| formula | system | method | remark | result |
|---|---|---|---|---|
| Zn2SiO4 (amorphous) | reaction Si-O + NH3 → Si-NH2 + H-O of one molecule with one Si-O bond, at a representative 1.63 Å Si–O bond, with the attacked Si coordinated by 4 O, and the leaving O by 1 Si and 2 Zn at 124° and 129° to that bond | PBE0-D3(BJ) on r2SCAN+rVV10 geometries | barely checked against measurements; a learned potential made the glass; other bonds change too; probably about 0.2 eV too low, to judge by coupled cluster on molecules; the search is unsure in glasses with a metal; includes the molecule's move from another atom, where it may react more easily; the attacked bond doesn't fully break | activation barrier (from the molecule's lowest state beside the bond) 1.66 eV |
| alpha-aluminum(III) oxide | complex formed by magnesium replacing aluminum and yttrium replacing aluminum, charge +1, spin 1, about C1 symmetry, nucleus: Al with 6 O at 1.83 to 2.01 Å, 1.88 Å from the atom with the most spin | HSE | the isotropic part lacks core polarization | principal ²⁷Al hyperfine value (smallest in size) -11.7 MHz; principal ²⁷Al hyperfine value (middle in size) -13.2 MHz; principal ²⁷Al hyperfine value (largest in size) -13.7 MHz |
| tetragonal magnesium difluoride | manganese replacing magnesium | r²SCAN | - | unpaired electrons (charge +2) 3; unpaired electrons (charge +1) 4; unpaired electrons (charge 0) 5; local moment on the Mn atom (charge +2, in its PAW sphere) 2.80 μB; local moment on the Mn atom (charge +1, in its PAW sphere) 3.72 μB; local moment on the Mn atom (charge 0, in its PAW sphere) 4.62 μB |
| gas-phase oxidative addition Cu(hfac) + HCl → CuH(hfac)Cl | hfac: hexafluoroacetylacetonate | PW6B95-D3(BJ) on a saddle from the learned potential OrbMol-v2 | not checked against measurements; DFT didn't confirm this saddle | transition-state electronic energy relative to the separated reactants (triplet path) 249.7 kJ/mol |
| bare TiO2(101) in the anatase structure | reaction MeOH → OMe* + H* (dissociative adsorption), 1.16 nm² supercell | r2SCAN+rVV10 | charges from the smooth valence density | Bader charge of the reacting Ti atom at the transition state 2.34 e; Bader charge of the reacting H atom at the transition state 0.65 e |
| tetragonal polymorph of HfO2 (P42/nmc) with 6.25% of its cation sites taken by Ba and 12.5% by Nb | zero external stress, random alloy modelled by one Hf26Nb4Ba2O64 SQS | GGA-PBEsol | the same calculation in r2SCAN+rVV10 missed its lab check; the tetragonal cell is distorted, and is tetragonal only on average; the cell is held, and may deform if free | mean static permittivity (at fixed strain) 31.6; lowest principal static permittivity (at fixed strain) 19.7; middle principal static permittivity (at fixed strain) 33.8; highest principal static permittivity (at fixed strain) 41.3 |
| monoclinic (P21/c) ZrO2 with La on 6.25% of the cation sites and compensating vacancies on 1.56% of the O sites | clamped to the polar phase's (001) plane at +2% biaxial strain, in its own lowest orientation, one quasi-random Zr30La2O63 cell | LDA | not checked against measurements | energy relative to the polar Pca21 film -40.0 meV per formula unit |
| interstitial H near the interface of SiO2 on relaxed Si0.25Ge0.75(001) | 1.8 Å into the Si0.25Ge0.75 from interface 2, bonded to 1 Ge + 1 Si at charge +1, bonded to 1 Si at charge -1, Fermi level at the VBM of Si0.25Ge0.75, against H2 molecules | HSE | one site in one model; not checked against measurements | formation energy (charge +1) 0.81 eV; formation energy (charge 0) 1.04 eV; formation energy (charge -1) 1.13 eV |
| germanium | substitutional mercury impurity, minimum-energy configuration at every charge state | HSE | - | relaxation volume (charge -1, Fermi level at the valence band top) 10.9 Å³; relaxation volume (charge -1, Fermi level at the conduction band bottom) 2.8 Å³; slope of the formation energy with tensile biaxial strain in the (001) plane (charge -1, Fermi level at the valence band top) -64 meV/%; slope of the formation energy with tensile strain under uniaxial stress along [110] (charge -1, Fermi level at the valence band top, minimum over orientations) -57 meV/%; slope of the formation energy with tensile strain under uniaxial stress along [110] (charge -1, Fermi level at the valence band top, maximum over orientations) -6 meV/% |
| gaseous Pd(NH2)(acac) | name: (acetylacetonato)(amido)palladium | G0W0@ωB97X-D3(BJ)//ωB97X-D3(BJ) | not checked against measurements | binding energy of occupied level 1 (counted from the highest, with levels of like energy grouped) 8.6 eV; binding energy of occupied level 2 (counted from the highest, with levels of like energy grouped) 8.6 eV; binding energy of occupied level 3 (counted from the highest, with levels of like energy grouped) 9.0 eV; binding energy of occupied level 4 (counted from the highest, with levels of like energy grouped) 9.7 eV; binding energy of occupied level 5 (counted from the highest, with levels of like energy grouped) 10.1 eV; binding energy of occupied level 6 (counted from the highest, with levels of like energy grouped) 10.8 eV |
| amorphous In-Zn oxide (In:Zn = 1:3) | Zn atom (bonded to 4 O; 3.27 Å from the defect) at interstitial H (charge +1; as a hydroxyl; nearest metals Zn at 2.3 Å, Zn at 2.4 Å, In at 2.6 Å, In at 2.8 Å and In at 2.9 Å) | r²SCAN | not checked against measurements; a learned potential made the glass; without the cell's charged background, about 0.2 eV higher per unit of positive charge; with the core hole its sign may differ | initial-state Zn 1s binding-energy shift (relative to its element's mean in the defect-free film) 0.04 eV; initial-state Zn 1s binding-energy shift (relative to the same atom without the defect) 0.25 eV |
| Ta(110) (clean surface) | ordered monolayer of the carboxylic acid C12H22O2 (R-COOH → RCOO* + ½ H2, R = undec-10-enyl), packing density 4.35 molecules/nm², 1 per supercell | BEEF-vdW on rev-vdW-DF2 geometries | not checked against measurements; a carboxylate has bent over, and binds through its carbon too | reaction energy per molecule (from the uncoated surface and the gas, negative if favourable) -3.50 eV |
| PbGeSSe monolayer of the SnS structure type whose top side carries Ge and S and whose bottom side carries Pb and Se | paraelectric phase, fully relaxed | r2SCAN+rVV10 | not checked against measurements | energy relative to the polar form 280.48 meV per 4-atom cell |
| SrTiO3 (amorphous) | reaction Sr-O + NH3 → Sr-NH2 + H-O of one molecule with one Sr-O bond, one site picked for a low TS, d(Sr–O) = 2.41 Å, CN(attacked Sr) = 7 O, CN(leaving O) = 2 Ti + 1 Sr, angles to the bond at O = 106°, 159° | PBE0-D3(BJ) on r2SCAN+rVV10 geometries | barely checked against measurements; a learned potential made the glass; other bonds change too; probably about 0.2 eV too low, to judge by coupled cluster on molecules; the search is unsure in glasses with a metal; includes the molecule's move from another atom, where it may react more easily; the attacked bond doesn't fully break | activation barrier (from the molecule's lowest state beside the bond) 0.73 eV |
| monoclinic HfO2(-111) with hydroxyl coverages of 2.3 OH/nm² (terminal) and 2.3 OH/nm² (bridging) | reaction O-H* + SiPh(OMe)3 → O-SiPh(OMe)2* + MeOH (first ligand exchange), 1.31 nm² surface cell | RPBE//r2SCAN+rVV10 | r2SCAN+rVV10 missed its lab check on barriers; a higher saddle may lie on the way; the saddle covers only a later part of the step; the saddle covers only part of the step | reverse barrier (from the adsorbed products) 1.89 eV |
| adsorbed Ti(CH2)Cl3 on Si–Ti-terminated C54-TiSi2(131) (lattice constants ordered a < b < c) | - | r2SCAN+rVV10//rev-vdW-DF2 | the same calculation in rev-vdW-DF2 missed its lab check; some starts fell apart, so it may be short-lived | formation energy (against Ti(s), CH4(g), HCl(g) and H2(g)) -6.50 eV |